Calculated properties

r²SCAN+D3(BJ) predicts that a 2D slab of Se6Sn2Te (#12) (layer count 2) has a conduction band minimum below the vacuum level of 5.10 eV.
PBEsol predicts that Pt(Cu) in Cu3Au-type Cu3Pd (1 out of 24) has a density of states within about 0.4 eV of the Fermi energy of 0.443 states/eV per atom.
LDA predicts that TaIrCu4 (F-43m) (remark: doubtful: it includes the strain energy of another functional's geometry) has a formation enthalpy of -0.15 eV atom⁻¹.
DD-RSH-CAM predicts that Ru(Bi) in bismuth oxyselenide (#139) (6.25% Ru doping) has a calculated largest eigenvalue gap in the neighborhood of the Fermi level of 1.186 eV, a calculated energy gap between occupied and unoccupied states of 1.186 eV, a net spin magnetisation per cell of 5 Bohr magnetons and a highest spin magnetic moment among all atomic sites of 3.553 Bohr magnetons.
r2SCAN gives Vac(Pd)^{0} in AuCs2O4Pd (#38) (32 atoms per supercell) a density of states within about 0.4 eV of the Fermi energy of 0.670 states/eV per atom.
LDA predicts that TiSn3S5Se3 (P1) has a density of states within about 0.4 eV of the Fermi energy of 0.290 states/eV per atom.
PBEsol gives Sn(Nb) in N5Nb4 (#87) (1 out of 16) a density of states within about 0.4 eV of the Fermi energy of 0.236 states/eV per atom.
r2SCAN gives a neutral Fe vacancy (site 1 of 2) in FeNi2 (P-62m) (27-atom cell) an average outward movement of the atoms coordinating the defect site of -0.076 angstrom and a maximum atomic displacement in the host lattice of 0.399 angstrom.
SCAN+rVV10 gives the (010) surface plane of AsCdPSi (#9) (12.2 Å thick) an ionization potential (IP) of 5.49 eV.
HSE06 predicts that the (10-10) surface of ZrRhGa (P-62m) (6.2 Å film) (remark: doubtful: it includes the strain energy of another functional's geometry) has a surface energy of 2.18 J m⁻².
SOGGA gives a neutral Zr-on-Hf antisite (site 1 of 6) in Hf6Zr2C3N5 (Cm) (48-atom cell) a density of states within about 0.4 eV of the Fermi energy of 0.250 states/eV per atom.
MACE-MPA-0 (machine-learned potential) predicts that AuCo8 (#139) has a Voigt–Reuss–Hill shear modulus of 89.89 GPa, a VRH Young's modulus of 230.8 GPa, a C11 of 311.4 GPa, a C12 of 86.78 GPa, a C13 of 137.8 GPa and a C33 of 251.6 GPa.